Computed values

calcium zinc oxide Ca3ZnO4 in Pm by r²SCAN => crystal density 3.413 g/cm^3, mean nearest-neighbour distance 2.141 Å, lattice parameter along the a axis 4.775 Å, lattice constant b 3.819 Å, c-axis lattice parameter 6.660 Å, lattice angle β of the conventional cell 90.09 degrees
HfNbSi2O7 in C2 by r²SCAN => crystal density 5.607 g/cm^3, mean nearest-neighbour distance 1.712 Å, lattice parameter along the a axis 6.627 Å, lattice constant b 7.925 Å, c-axis lattice parameter 5.017 Å, lattice angle β of the conventional cell 98.88 degrees
zirconium cobalt bismuth antimonide Zr2Co2BiSb in P-4m2, (1,1) superlattice by r²SCAN => crystal density 9.125 g/cm^3, mean nearest-neighbour distance 2.644 Å, lattice parameter along the a axis 4.330 Å, c-axis lattice parameter 6.125 Å, average distance from Bi to its 4 nearest neighbors 2.675 Å, average distance from Sb to its 4 nearest neighbors 2.629 Å
Fe-Co-Pb compound Fe2CoPb in F-43m by r²SCAN => crystal density 11.04 g/cm^3, mean nearest-neighbour distance 2.643 Å, lattice parameter along the a axis 6.104 Å, mean bond length between the Pb site and its 8 nearest neighbours 2.643 Å
Ti4FeS4 in I4/m by r²SCAN => crystal density 4.408 g/cm^3, mean nearest-neighbour distance 2.447 Å, lattice parameter along the a axis 9.212 Å, c-axis lattice parameter 3.334 Å, average distance from Ti to its 5 nearest neighbors 2.463 Å, average distance from Fe to its 5 nearest neighbors 2.569 Å
Bi4P2Se3 in P-3m1 by HSE06+D3 => crystal density 7.792 g/cm^3, mean nearest-neighbour distance 2.839 Å, lattice parameter along the a axis 4.096 Å, c-axis lattice parameter 16.64 Å, mean bond length between the P site and its 6 nearest neighbours 2.910 Å
Tl3FBr2 in Immm by r²SCAN => crystal density 7.024 g/cm^3, mean nearest-neighbour distance 3.018 Å, lattice parameter along the a axis 4.318 Å, lattice constant b 6.395 Å, c-axis lattice parameter 13.56 Å, mean bond length between the F site and its 6 nearest neighbours 2.926 Å
rubidium zinc arsenide RbZnAs in P-6m2 by HSE06 => crystal density 4.332 g/cm^3, mean nearest-neighbour distance 2.869 Å, lattice parameter along the a axis 4.253 Å, c-axis lattice parameter 5.525 Å, mean bond length between the Rb site and its 12 nearest neighbours 3.696 Å
Pt-Au-Zn compound PtAu2Zn in P4mm by r²SCAN => crystal density 17.08 g/cm^3, mean nearest-neighbour distance 2.712 Å, lattice parameter along the a axis 2.886 Å, c-axis lattice parameter 7.638 Å, mean bond length between the Pt site and its 12 nearest neighbours 2.792 Å
CaSc2SnO6 in R3 by PBEsol => crystal density 4.646 g/cm^3, mean nearest-neighbour distance 2.071 Å, lattice parameter along the a axis 5.433 Å, c-axis lattice parameter 14.46 Å, mean bond length between the Sc site and its 6 nearest neighbours 2.128 Å
sodium hafnium bromide Na2HfBr6 in C2/m by r²SCAN => crystal density 4.138 g/cm^3, mean nearest-neighbour distance 2.685 Å, lattice parameter along the a axis 12.62 Å, lattice constant b 7.549 Å, c-axis lattice parameter 7.015 Å, lattice angle β of the conventional cell 122.2 degrees
Zr-Nb-Pd-Ga compound Zr3NbPd4Ga4 in Cm by r²SCAN => crystal density 8.914 g/cm^3, mean nearest-neighbour distance 2.685 Å, lattice parameter along the a axis 8.679 Å, lattice constant b 8.682 Å, c-axis lattice parameter 5.721 Å, lattice angle β of the conventional cell 112.2 degrees
BeCdGe2P4 in I-4 by r²SCAN => crystal density 4.077 g/cm^3, mean nearest-neighbour distance 2.285 Å, lattice parameter along the a axis 5.444 Å, c-axis lattice parameter 10.74 Å, average distance from Cd to its 4 nearest neighbors 2.505 Å, average distance from Be to its 4 nearest neighbors 2.219 Å
Ta-Pt compound Ta5Pt2 in I4/mmm by r²SCAN => crystal density 17.76 g/cm^3, mean nearest-neighbour distance 2.759 Å, lattice parameter along the a axis 3.353 Å, c-axis lattice parameter 21.54 Å, mean bond length between the Pt site and its 14 nearest neighbours 2.976 Å
BaMgSn2Te4 in P2/m by r²SCAN => crystal density 5.516 g/cm^3, mean nearest-neighbour distance 3.177 Å, lattice parameter along the a axis 7.920 Å, lattice constant b 4.579 Å, c-axis lattice parameter 7.990 Å, lattice angle β of the conventional cell 109.1 degrees
GaSn3C3N in Pm by r²SCAN => crystal density 6.613 g/cm^3, mean nearest-neighbour distance 2.099 Å, lattice parameter along the a axis 5.676 Å, lattice constant b 3.498 Å, c-axis lattice parameter 6.019 Å, lattice angle β of the conventional cell 90.14 degrees
AgGaC4P2N2 in Cmm2 by PBEsol => crystal density 1.948 g/cm^3, mean nearest-neighbour distance 1.493 Å, lattice parameter along the a axis 8.543 Å, lattice constant b 9.798 Å, c-axis lattice parameter 6.428 Å, mean bond length between the Ga site and its 4 nearest neighbours 1.956 Å
Ca-Cu-Zn compound CaCuZn in Imma by r²SCAN => crystal density 5.104 g/cm^3, mean nearest-neighbour distance 2.831 Å, lattice parameter along the a axis 5.369 Å, lattice constant b 5.435 Å, c-axis lattice parameter 7.539 Å, mean bond length between the Cu site and its 6 nearest neighbours 2.695 Å
Sc2SnSi3O11 in P1 by r2SCAN+D3(BJ) => crystal density 3.210 g/cm^3, mean nearest-neighbour distance 1.709 Å, lattice parameter along the a axis 5.279 Å, lattice constant b 5.308 Å, c-axis lattice parameter 9.709 Å, mean bond length between the Sc site and its 5 nearest neighbours 2.034 Å
Ca-La-Cd-Cu compound CaLaCdCu in F-43m by r²SCAN => crystal density 5.610 g/cm^3, mean nearest-neighbour distance 3.243 Å, lattice parameter along the a axis 7.490 Å, mean bond length between the Cd site and its 8 nearest neighbours 3.243 Å
CaCuBiTe3 in P21/m by PBEsol => crystal density 6.590 g/cm^3, mean nearest-neighbour distance 2.881 Å, lattice parameter along the a axis 8.935 Å, lattice constant b 4.246 Å, c-axis lattice parameter 9.382 Å, lattice angle β of the conventional cell 100.1 degrees
Y-Ni-Ga compound YNiGa in P-6m2 by r²SCAN => crystal density 6.464 g/cm^3, mean nearest-neighbour distance 2.628 Å, lattice parameter along the a axis 4.197 Å, c-axis lattice parameter 3.659 Å, mean bond length between the Y site and its 12 nearest neighbours 3.036 Å
AsPO4 in Cmcm by r²SCAN => crystal density 3.548 g/cm^3, mean nearest-neighbour distance 1.598 Å, lattice parameter along the a axis 6.608 Å, lattice constant b 6.421 Å, c-axis lattice parameter 7.497 Å, mean bond length between the As site and its 8 nearest neighbours 2.391 Å
Ag2HgSnSe2S2 in C2 by r²SCAN => crystal density 5.974 g/cm^3, mean nearest-neighbour distance 2.508 Å, lattice parameter along the a axis 13.48 Å, lattice constant b 5.867 Å, c-axis lattice parameter 5.901 Å, lattice angle β of the conventional cell 115.6 degrees